[HSE06] silicon (Si), oxygen–platinum defect pair (O(i)–Pt(Si)), charge -1, spin 1/2, about Cs symmetry, nucleus: Si with 4 Si at 2.32 to 2.37 Å, 3.86 Å from the atom with the most spin, mean of 2 alike (remark: sensitive to the k-mesh): net spin on the atom (in its Voronoi cell) = 0.023 electrons, net s spin on the atom (in its PAW sphere) = 0.003 electrons, net p spin on the atom (in its PAW sphere) = 0.009 electrons
[HSE06] 3C-SiC in F-43m, interstitial N, 3C polytype, charge 0, spin 1/2, about C2v symmetry, nucleus: Si with 4 C at 1.85 to 1.89 Å, 4.41 Å from the atom with the most spin, mean of 4 alike: net spin on the atom (in its Voronoi cell) = 0.006 electrons, net s spin on the atom (in its PAW sphere) = 0.001 electrons, net p spin on the atom (in its PAW sphere) = 0.003 electrons
[DD-PBE0 on HSE06 geometries] monoclinic hafnia, hydrogen–fluorine defect pair (H(i)–F(i)), charge +1, spin 1/2, about C1 symmetry, nucleus: Hf with 7 O at 2.05 to 2.32 Å and 1 F at 2.22 Å, 2.21 Å from the atom with the most spin: net spin on the atom (in its Voronoi cell) = -0.003 electrons